| formula | space group | method | Hill-averaged Poisson ratio | longitudinal sound velocity v_l (polycrystalline) [km s⁻¹] | isotropic aggregate V_S [km s⁻¹] | θ_D from the mean sound velocity [K] |
|---|---|---|---|---|---|---|
| Co₂VSi₂ | I4/mmm, #139 | hybrid DFT (HSE06) | 0.313 | 7.304 | 3.812 | 556.0 |